First-principles data

compound & symmetry & method & result & observed \\
\hline
Rb₃Ni₂AuF₉ (rubidium nickel gold fluoride) & P4/mmm & r2SCAN+U & magnetic moment 0.00 μB/atom & - \\
CeNi₂P₂ (cerium nickel phosphide) & I4/mmm & r2SCAN meta-GGA & largest atomic moment 0.70 μB; magnetisation 0.00 T; size of the spin polarisation at Fermi level 0.0 %; lead of parallel spins over the best other order -4 meV per magnetic atom & - \\
B₁₄Se₅ & Cm & r2SCAN+rVV10 & magnetic moment 0.00 μB/atom & - \\
KPdCrF₆ (potassium palladium chromium fluoride) & P-31c & r2SCAN+U & volume 16.2 Å³/atom & - \\
NaSnC₃ (sodium tin carbide) & P-3m1 & r2SCAN+rVV10 & formation energy -0.06 eV/atom & - \\
MgCm₂TiO₆ & R-3 & HSE06 hybrid DFT & theoretical band gap 4.89 eV & - \\
rubidium hydroxide & P2₁/c & DFT (PBE) & formation energy -1.28 eV/atom & RbOH (P21/m): formation enthalpy -101.3 kcal/mol (298 K) \\
NbFe₆Ge₄Si₂ & P6/mmm & DFT (PBE) & density 7.66 g/cm³; energy above competing phases 17 meV/atom; cohesive energy 4.94 eV/atom; states at Fermi level 0.97 per eV per atom & - \\
BiHf₂TaO₈ (bismuth hafnium tantalum oxide) & P2 & HSE06 hybrid DFT & theoretical least direct gap 4.70 eV & - \\
TlAl₃Te₅ (thallium aluminum telluride) & P2₁/m & r2SCAN+rVV10 & volume 33.2 Å³/atom & - \\
barium cerate & Imma & derived from the RPA on formation and cohesion (on PBEsol's orbitals) & formation energy per O atom by the RPA -5.62 eV & - \\
intermetallic GdNiAl₂ & Cmcm & r2SCAN meta-GGA & density 6.22 g/cm³; energy above competing phases -25 meV/atom; cohesive energy 4.60 eV/atom; states at Fermi level 0.45 per eV per atom & - \\